Tl2AcNp3O12 [R-3m] by DFT-r2SCAN => calculated band gap 0.00 eV